As-for-Si substitution at the (131) twin interface in TiSi<sub>2</sub> with the C54 structure, Si-site substitution at a distance of 1.5 Å from the boundary plane, 0.73 nm² per solute atom, lattice parameters ordered a < b < c by r2SCAN (remark: not checked against measurements) -> segregation energy from a substitutional site in bulk TiSi2 (negative if bound) 0.06 eV